| formula | space group | functional | remark | result | measured |
|---|---|---|---|---|---|
| orthorhombic Sr3ZnAl4 | Pmmn | r2SCAN meta-GGA | - | K_0 38 GPa | - |
| tetragonal TaCo5Ga4 | P4/mmm | r2SCAN meta-GGA | - | Drude plasma energy ħΩ_p 3.06 eV; root-mean-square Fermi velocity 3.64 ×10⁵ m/s; bulk resistivity × electron mean free path 20.9 ×10⁻¹⁶ Ω m²; ω_p,min 2.34 eV; Drude plasma energy (maximum over directions) 3.36 eV; product of bulk resistivity and mean free path (ρ_0λ) along the optimal axis 17.2 ×10⁻¹⁶ Ω m² | - |
| cubic tricobalt tetroxide | - | r2SCAN+U | - | formation energy -1.31 eV per atom | formation enthalpy = -892 kJ/mol (cubic) |
| hexagonal BaPd6Si4 | P-6m2 | r2SCAN meta-GGA | - | number of electrons in occupied 5p states per Ba atom 5.9; occupied Ba 5p band center relative to the Fermi level -13.15 eV; number of electrons in occupied 4d states per Pd atom 9.3; occupied Pd 4d band center relative to the Fermi level -3.84 eV; number of electrons in occupied 3p states per Si atom 2.9; occupied Si 3p band center relative to the Fermi level -4.15 eV | - |
| rhombohedral LaPd4In3 | R-3m | r2SCAN meta-GGA | - | shear modulus G 27.3 GPa; Young's modulus 74.8 GPa; Poisson coefficient 0.37; calculated density 9.36 g/cc; bulk modulus (K) 93.1 GPa; A_U 0.35 | - |
| monoclinic LaAgMgFeO6 | Pc | r2SCAN+U | - | formation energy -1.95 eV per atom | - |
| Hf2Ti4Ga3C3 | C2/c | r2SCAN meta-GGA | - | atomic volume 14.3 Å³/atom | - |
| tetragonal Zr5Ti4Ir4 | I4/m | r2SCAN meta-GGA | - | average net Bader charge per Zr atom 1.40 e; average net Bader charge per Ti atom 1.09 e; average net Bader charge per Ir atom -2.82 e | - |
| monoclinic La4Ir2Cu | C2/m | r2SCAN meta-GGA | metallic, and in good metals electrons carry most of the heat | K/G 3.01; longitudinal wave speed c_L 2.99 km/s; transverse sound velocity 1.43 km/s; Debye-averaged speed of sound 1.61 km/s; θ_D 156 K; κ_L,min 0.35 W/(m·K) | - |
| tetragonal Ti2Pd5Cu | I4/mmm | r2SCAN meta-GGA | - | EFG tensor eigenvalue V_zz for Ti -1.32 ×10²¹ V/m²; EFG asymmetry parameter η at the Ti site 0.80; absolute value of the nuclear quadrupole coupling constant of titanium 7.88 MHz; frequency of the uppermost Ti NQR line 1.57 MHz; EFG tensor eigenvalue V_zz for Cu -3.59 ×10²¹ V/m²; EFG asymmetry parameter η at the Cu site 0.00 | - |
| orthorhombic SrAuBi3 | Pmn21 | r2SCAN+rVV10 | - | CIELAB lightness L* 79; a* coordinate in CIELAB color space -3; CIELAB yellow-blue coordinate b* 4; chroma (C*_ab) 5 | - |
| orthorhombic FeIrPt2 | Cmmm | r2SCAN meta-GGA | - | average net Bader charge per Fe atom 0.89 e; average net Bader charge per Ir atom -0.10 e; average net Bader charge per Pt atom -0.40 e | - |
| orthorhombic Sr2LaGaO5 | Fmmm | r2SCAN + SOC | - | r2SCAN gap with SOC 3.96 eV | - |
| rhombohedral SrPd2Zn | R-3m | r2SCAN meta-GGA | metallic, and in good metals electrons carry most of the heat | electronic thermal conductivity LσT at 300 K (Wiedemann–Franz) 100 W/(m·K); K/G 2.15; longitudinal wave speed c_L 3.67 km/s; transverse sound velocity 1.97 km/s; Debye-averaged speed of sound 2.20 km/s; θ_D 235 K; κ_L,min 0.54 W/(m·K) | - |
| cubic CaPtZn4 | F-43m | r2SCAN meta-GGA | - | shortest Zn–Zn distance 2.52 Å; Pt–Zn nearest-neighbor distance 2.98 Å; Ca–Zn nearest-neighbor distance 2.99 Å | - |
| Cu2SiTe2Se | Cmc21 | r2SCAN + SOC | - | VB spin splitting 8 meV; spin-splitting energy ΔE (CB) 22 meV | - |
| monoclinic Sc4IrSb | P21/m | r2SCAN meta-GGA | - | total spin moment (SOC included) 1.16 μB per formula unit | - |
| KTl2UBr8 | P2/m | r2SCAN+rVV10 | - | energy above hull (E_hull) 66 meV atom⁻¹; cohesive energy 3.27 eV per atom; calculated density 4.67 g/cc; heat of formation with spin-orbit effects included -1.294 eV per atom | - |
| rhombohedral Pd3Au2Sn2 | R-3m | r2SCAN meta-GGA | - | atomic volume 17.8 Å³/atom | - |
| orthorhombic Sc2NiRhAl4 | Amm2 | r2SCAN meta-GGA | - | real dielectric function ε_1(633 nm) -2.2; imaginary permittivity ε″ at 633 nm 17 | - |
| cubic IrPtCuGa | F-43m | r2SCAN meta-GGA | - | shear modulus G 71.8 GPa; Young's modulus 195 GPa; Poisson coefficient 0.36; calculated density 15.9 g/cc; bulk modulus (K) 236 GPa; A_U 1.7 | - |
| Mn2Ru(CN)6 | P-31m | r2SCAN meta-GGA | - | electron effective mass m* 1.20 m₀ | - |
| rhombohedral La2Co3Sn | R-3m | r2SCAN meta-GGA | - | mean imaginary part of the interband dielectric function from 800 to 2500 nm 36 | - |
| C24H32Cl2N8O2Pt | P-1 | r2SCAN+rVV10 | - | absolute value of the nuclear quadrupole coupling constant of chlorine 40.7 MHz; frequency of the uppermost Cl NQR line 20.4 MHz | - |
| triclinic ZnTaO3 | P-1 | r2SCAN shifted to the HSE06 gap | - | energy at which direct absorption first reaches 1 per micrometre 2.96 eV; calculated absorption onset relative to the band gap 0.28 eV; energy at which direct absorption first reaches 10 per micrometre 3.04 eV; direct absorption coefficient at 589 nm 0.00 per μm; photovoltaic efficiency limit of a 0.5 μm film from direct optical transitions 4.5 % | - |
| triclinic C5H4N2O3S2 | P-1 | r2SCAN + SOC | - | VB spin splitting 0.00 meV; coefficient α of the SOC-induced valence-band spin splitting 0.00 eV Å; spin-splitting energy ΔE (CB) 0.00 meV; spin-splitting coefficient α for conduction electrons 0.00 eV Å | - |
| orthorhombic Mg2AgZn | Pmmm | r2SCAN meta-GGA | - | absorptive part of the interband relative permittivity at 3 eV 3.8; absorptive part of the interband relative permittivity at 5 eV 1.7 | - |
| V2Ir5Pt | Amm2 | r2SCAN meta-GGA | - | number of electrons in occupied 3d states per V atom 3.8; occupied V 3d band center relative to the Fermi level -2.66 eV; number of electrons in occupied 5d states per Ir atom 7.9; occupied Ir 5d band center relative to the Fermi level -3.90 eV; number of electrons in occupied 5d states per Pt atom 8.8; occupied Pt 5d band center relative to the Fermi level -4.77 eV | - |
| triclinic C9H12N4O4S | P-1 | r2SCAN+rVV10 shifted to the HSE06 gap | - | refractive index in the long-wavelength limit 1.74; electronic dielectric constant 3.04; index of refraction at 589 nm 1.79; zero-frequency electronic birefringence Δn(0) 0.369; optical anisotropy Δn (589 nm) 0.420; Abbe number (ν_d) 20 | - |
| tetragonal BaSrIr2Si2 | P4mm | r2SCAN+rVV10 | - | number of electrons in occupied 5p states per Ba atom 6.0; occupied Ba 5p band center relative to the Fermi level -13.88 eV; number of electrons in occupied 5d states per Ir atom 8.2; occupied Ir 5d band center relative to the Fermi level -3.47 eV; number of electrons in occupied 3p states per Si atom 3.1; occupied Si 3p band center relative to the Fermi level -3.50 eV | - |
| Ca2MgAu2In3 | Cm | r2SCAN meta-GGA | - | mean Bader atomic volume of calcium 15.0 Å³; mean Bader atomic volume of magnesium 8.2 Å³; mean Bader atomic volume of gold 32.8 Å³; mean Bader atomic volume of indium 28.3 Å³ | - |
| cubic VRhGa2 | Fm-3m | r2SCAN meta-GGA | - | reflectance (λ = 450 nm) 44 %; reflectance (λ = 550 nm) 44 %; reflectance (λ = 633 nm) 42 %; reflectance (λ = 650 nm) 42 % | - |